Calculated properties

r²SCAN+rVV10 gives Ru/Re(0001) (single adatom) a distance to the nearest Re atom (at the easiest hop's saddle) of 2.38 Å, a height above the clean surface's outermost atom (at the easiest hop's saddle) of 1.89 Å, a Bader charge (at the easiest hop's saddle) of -0.27 e and a magnitude of its Hirshfeld spin moment (at the easiest hop's saddle) of 1.24 μB.
r²SCAN+rVV10 predicts that a single Cu adatom on a coherently strained Re bilayer on a substrate of Ru(0001) (remark: the added element's arrangement is assumed) has a distance to the nearest Re atom (at the easiest hop's saddle) of 2.47 Å, a height above the clean surface's outermost atom (at the easiest hop's saddle) of 2.06 Å, a Bader charge (at the easiest hop's saddle) of 0.03 e and a magnitude of its Hirshfeld spin moment (at the easiest hop's saddle) of 0.00 μB.